K4CaCe3S8 (space group R-3m) / r2SCAN+rVV10 / electrons per atom (filled shells, K 3p): 6.0 / band centre from the Fermi level (filled shells, K 3p): -13.89 eV / electrons per atom (filled shells, Ce 5d): 1.9 / electrons per atom (filled shells, Ce 4f): 1.1 / band centre from the Fermi level (filled shells, Ce 4f): -0.74 eV / electrons per atom (filled shells, S 3p): 4.9
Rh₄ZnGe₂ (space group P4/mmm) / r²SCAN / electrons per atom (filled shells, Rh 4d): 8.5 / band centre from the Fermi level (filled shells, Rh 4d): -2.54 eV / electrons per atom (filled shells, Zn 3d): 9.9 / band centre from the Fermi level (filled shells, Zn 3d): -7.51 eV / electrons per atom (filled shells, Ge 4s): 1.4 / band centre from the Fermi level (filled shells, Ge 4s): -9.73 eV
Pd₄PtSn (space group Cmmm) / r²SCAN / electrons per atom (filled shells, Pd 4d): 9.3 / band centre from the Fermi level (filled shells, Pd 4d): -2.66 eV / electrons per atom (filled shells, Pt 5d): 9.1 / band centre from the Fermi level (filled shells, Pt 5d): -3.03 eV / electrons per atom (filled shells, Sn 5s): 1.3 / band centre from the Fermi level (filled shells, Sn 5s): -8.25 eV
Ba₃Pt₂Zn₃ (space group Cmcm) / r²SCAN / electrons per atom (filled shells, Ba 5p): 6.0 / band centre from the Fermi level (filled shells, Ba 5p): -13.99 eV / electrons per atom (filled shells, Pt 5d): 9.5 / band centre from the Fermi level (filled shells, Pt 5d): -2.95 eV / electrons per atom (filled shells, Zn 3d): 10 / band centre from the Fermi level (filled shells, Zn 3d): -7.45 eV
La2Pd9Ag (space group P4/mmm) / r²SCAN / electrons per atom (filled shells, Ag 4d): 9.8 / band centre from the Fermi level (filled shells, Ag 4d): -4.19 eV
Cs₅TaO₄F₂ (space group Amm2) / r2SCAN+rVV10 / electrons per atom (filled shells, Cs 5p): 5.9 / band centre from the valence band top (filled shells, Cs 5p): -6.75 eV / electrons per atom (filled shells, Ta 5d): 2.6 / band centre from the valence band top (filled shells, Ta 5d): -2.09 eV / electrons per atom (filled shells, O 2p): 5.0 / band centre from the valence band top (filled shells, O 2p): -1.12 eV
La3NiCu3 (space group Imm2) / r²SCAN / electrons per atom (filled shells, Cu 3d): 9.7 / band centre from the Fermi level (filled shells, Cu 3d): -3.23 eV
Ca₂NiRh₃Ga₄ (space group P4̄m2) / r²SCAN / electrons per atom (filled shells, Ga 4p): 2.3 / band centre from the Fermi level (filled shells, Ga 4p): -3.04 eV
SrPdIn₃ (space group Pnma) / r²SCAN / electrons per atom (filled shells, Pd 4d): 9.4 / band centre from the Fermi level (filled shells, Pd 4d): -3.30 eV / electrons per atom (filled shells, In 5s): 1.2 / band centre from the Fermi level (filled shells, In 5s): -5.42 eV / electrons per atom (filled shells, In 5p): 2.2 / band centre from the Fermi level (filled shells, In 5p): -2.65 eV
KAcTiS₄ (space group P2₁/m) / r2SCAN+rVV10 / electrons per atom (filled shells, S 3p): 4.7 / band centre from the valence band top (filled shells, S 3p): -1.58 eV
Mg3Rh3In (space group R-3m) / r²SCAN / electrons per atom (filled shells, Rh 4d): 8.8 / band centre from the Fermi level (filled shells, Rh 4d): -1.94 eV / electrons per atom (filled shells, In 5s): 1.3 / band centre from the Fermi level (filled shells, In 5s): -6.18 eV / electrons per atom (filled shells, In 5p): 2.4 / band centre from the Fermi level (filled shells, In 5p): -3.08 eV
Rb₆OTe₂ (space group P3̄m1) / r2SCAN+rVV10 / electrons per atom (filled shells, Te 5p): 5.3 / band centre from the valence band top (filled shells, Te 5p): -0.78 eV
LiBiBO₃ (space group P1̄) / r²SCAN / electrons per atom (filled shells, Bi 6s): 1.8 / band centre from the valence band top (filled shells, Bi 6s): -10.08 eV / electrons per atom (filled shells, Bi 6p): 1.9 / band centre from the valence band top (filled shells, Bi 6p): -3.14 eV / electrons per atom (filled shells, B 2p): 1.0 / band centre from the valence band top (filled shells, B 2p): -5.78 eV
MgHfCuIn (space group P4mm) / r²SCAN / electrons per atom (filled shells, In 5p): 2.6 / band centre from the Fermi level (filled shells, In 5p): -3.05 eV
Ba₂Rh₃IrO₁₂ (space group R3m) / r²SCAN / electrons per atom (filled shells, O 2p): 4.9 / band centre from the Fermi level (filled shells, O 2p): -3.39 eV
Ba(XeF₂)₅(AsF₆)₂ (space group Fmmm) / r²SCAN / electrons per atom (filled shells, Xe 5p): 4.6 / band centre from the valence band top (filled shells, Xe 5p): -2.36 eV / electrons per atom (filled shells, F 2p): 5.5 / band centre from the valence band top (filled shells, F 2p): -2.76 eV
C₁₀H₆F₄I₂N₂S (space group P1̄) / r2SCAN+rVV10 / electrons per atom (filled shells, S 3p): 4.4 / band centre from the valence band top (filled shells, S 3p): -1.90 eV / electrons per atom (filled shells, I 5p): 4.8 / band centre from the valence band top (filled shells, I 5p): -2.27 eV / electrons per atom (filled shells, F 2p): 5.2 / band centre from the valence band top (filled shells, F 2p): -7.18 eV
ZnIn2Po4 (space group I-4) / r2SCAN+rVV10 / electrons per atom (filled shells, Zn 3d): 10 / band centre from the valence band top (filled shells, Zn 3d): -7.04 eV / electrons per atom (filled shells, In 5s): 1.2 / band centre from the valence band top (filled shells, In 5s): -5.55 eV / electrons per atom (filled shells, In 5p): 1.7 / band centre from the valence band top (filled shells, In 5p): -4.00 eV
Ni₅Sn₃ (space group C2/c) / r²SCAN / electrons per atom (filled shells, Ni 3d): 9.0 / band centre from the Fermi level (filled shells, Ni 3d): -1.92 eV / electrons per atom (filled shells, Sn 5s): 1.4 / band centre from the Fermi level (filled shells, Sn 5s): -8.29 eV / electrons per atom (filled shells, Sn 5p): 2.9 / band centre from the Fermi level (filled shells, Sn 5p): -4.08 eV
Rb₂PdVS₄ (space group Fddd) / r2SCAN+rVV10 / electrons per atom (filled shells, Rb 4p): 6.0 / band centre from the Fermi level (filled shells, Rb 4p): -11.01 eV / electrons per atom (filled shells, Pd 4d): 8.9 / band centre from the Fermi level (filled shells, Pd 4d): -2.97 eV / electrons per atom (filled shells, V 3d): 3.8 / band centre from the Fermi level (filled shells, V 3d): -2.85 eV
La₂GaSb₄ (space group P4̄m2) / r2SCAN+rVV10 / electrons per atom (filled shells, Ga 4p): 2.0 / electrons per atom (filled shells, Sb 5s): 1.5 / band centre from the Fermi level (filled shells, Sb 5s): -9.49 eV / electrons per atom (filled shells, Sb 5p): 3.4 / band centre from the Fermi level (filled shells, Sb 5p): -2.82 eV
BaFe(PO₄)(OH) (space group P2₁2₁2₁) / r2SCAN+U / electrons per atom (filled shells, P 3p): 1.1 / band centre from the valence band top (filled shells, P 3p): -6.41 eV / electrons per atom (filled shells, O 2p): 5.2 / band centre from the valence band top (filled shells, O 2p): -4.12 eV
α-cesium fluorosulfite / r²SCAN / electrons per atom (filled shells, F 2p): 5.5 / band centre from the valence band top (filled shells, F 2p): -3.84 eV
KCePo₂ (space group R3̄m) / r2SCAN+rVV10 / electrons per atom (filled shells, Po 6p): 4.7 / band centre from the valence band top (filled shells, Po 6p): -1.80 eV